DFT (r2SCAN) gives GaP (gallium phosphide) (P6<sub>3</sub>mc) (wurtzite, uniaxial tension along [0001], all other stress components relaxed) a Ga-P bond length (most elongated bond of this type) under a tensile strain of 0% of 2.369 Å, a Ga-P bond length (most elongated bond of this type) under a tensile strain of 1% of 2.383 Å, a Ga-P bond length (most elongated bond of this type) under a tensile strain of 2.5% of 2.408 Å, a Ga-P bond length (most elongated bond of this type) under a tensile strain of 5% of 2.455 Å, a Ga-P bond length (most elongated bond of this type) under a tensile strain of 7.5% of 2.508 Å and a Ga-P bond length (most elongated bond of this type) under a tensile strain of 10% of 2.569 Å.